Computed values

According to r²SCAN+U, Be3Mn4Si3O12Se (space group P-43n) has a Mn 3d orbital occupancy per atom of 5.2, a centre of gravity of the occupied Mn 3d states with respect to the top of the valence band of -2.18 eV, a Si 3p orbital occupancy per atom of 0.9, a centre of gravity of the occupied Si 3p states with respect to the top of the valence band of -5.19 eV, an O 2p orbital occupancy per atom of 5.2 and a centre of gravity of the occupied O 2p states with respect to the top of the valence band of -3.74 eV.

At the r²SCAN+rVV10 level, orthorhombic La6GeS4 (space group Cmcm) shows a La 5d orbital occupancy per atom of 2.1, a mean energy of the filled lanthanum 5d states measured from the Fermi level of -2.74 eV, a La 4f orbital occupancy per atom of 0.2, a mean energy of the filled lanthanum 4f states measured from the Fermi level of -2.28 eV, a Ge 4s orbital occupancy per atom of 1.4 and a mean energy of the filled germanium 4s states measured from the Fermi level of -7.91 eV.

At the r²SCAN+U level, BaBiCoO4 (space group P-1) shows a Ba 5p orbital occupancy per atom of 5.9, a centre of gravity of the occupied Ba 5p states with respect to the top of the valence band of -10.96 eV, a Bi 6s orbital occupancy per atom of 1.5, a centre of gravity of the occupied Bi 6s states with respect to the top of the valence band of -8.61 eV, a Bi 6p orbital occupancy per atom of 1.6 and a centre of gravity of the occupied Bi 6p states with respect to the top of the valence band of -3.29 eV.

According to r²SCAN, orthorhombic TiFeB3 (space group Cmcm) has a Ti 3d orbital occupancy per atom of 2.9, a mean energy of the filled titanium 3d states measured from the Fermi level of -3.39 eV, a Fe 3d orbital occupancy per atom of 6.7, a mean energy of the filled iron 3d states measured from the Fermi level of -3.08 eV, a B 2p orbital occupancy per atom of 2.6 and a mean energy of the filled boron 2p states measured from the Fermi level of -5.33 eV.

At the r²SCAN level, tetragonal Hf6AlSn (space group P4/mmm) shows a Hf 5d orbital occupancy per atom of 3.1, a mean energy of the filled hafnium 5d states measured from the Fermi level of -1.76 eV, an Al 3p orbital occupancy per atom of 2.4, a mean energy of the filled aluminum 3p states measured from the Fermi level of -2.65 eV, a Sn 5s orbital occupancy per atom of 1.2 and a mean energy of the filled tin 5s states measured from the Fermi level of -8.52 eV.

At the r²SCAN+U level, tetragonal GdNpO4 (space group P4/mmm) shows a Np 5f orbital occupancy per atom of 3.5, a centre of gravity of the occupied Np 5f states with respect to the top of the valence band of -1.51 eV, an O 2p orbital occupancy per atom of 4.7 and a centre of gravity of the occupied O 2p states with respect to the top of the valence band of -2.75 eV.

At the r²SCAN level, Yb2Au3In5 (space group Cmc21) shows an In 5s orbital occupancy per atom of 1.1, a mean energy of the filled indium 5s states measured from the Fermi level of -5.70 eV, an In 5p orbital occupancy per atom of 2.1 and a mean energy of the filled indium 5p states measured from the Fermi level of -3.17 eV.

At the r²SCAN level, monoclinic Ca2RhGa6 (space group C2/m) shows a Rh 4d orbital occupancy per atom of 8.4, a mean energy of the filled rhodium 4d states measured from the Fermi level of -2.56 eV, a Ga 4s orbital occupancy per atom of 1.2, a mean energy of the filled gallium 4s states measured from the Fermi level of -6.19 eV, a Ga 4p orbital occupancy per atom of 2.3 and a mean energy of the filled gallium 4p states measured from the Fermi level of -3.23 eV.

According to r²SCAN, orthorhombic HoAgSe2 (space group P212121) has an Ag 4d orbital occupancy per atom of 9.8, a centre of gravity of the occupied Ag 4d states with respect to the top of the valence band of -3.59 eV, a Ho 5d orbital occupancy per atom of 1.8, a Se 4p orbital occupancy per atom of 4.8 and a centre of gravity of the occupied Se 4p states with respect to the top of the valence band of -2.71 eV.

According to r²SCAN, Ba3Nb2O2(PO4)4 (space group P-1) has an O 2p orbital occupancy per atom of 5.0 and a centre of gravity of the occupied O 2p states with respect to the top of the valence band of -2.55 eV.

At the r²SCAN level, NiBiAs (space group P21/c) shows a Ni 3d orbital occupancy per atom of 8.8, a mean energy of the filled nickel 3d states measured from the Fermi level of -2.43 eV, a Bi 6s orbital occupancy per atom of 1.9, a mean energy of the filled bismuth 6s states measured from the Fermi level of -11.10 eV, a Bi 6p orbital occupancy per atom of 3.0 and a mean energy of the filled bismuth 6p states measured from the Fermi level of -3.39 eV.

According to r²SCAN+rVV10, rhombohedral ordered SrTe0.25S0.75 (space group R-3m) has a Te 5s orbital occupancy per atom of 1.8, a centre of gravity of the occupied Te 5s states with respect to the top of the valence band of -9.77 eV, a Te 5p orbital occupancy per atom of 5.4, a centre of gravity of the occupied Te 5p states with respect to the top of the valence band of -1.32 eV, a S 3p orbital occupancy per atom of 5.4 and a centre of gravity of the occupied S 3p states with respect to the top of the valence band of -2.19 eV.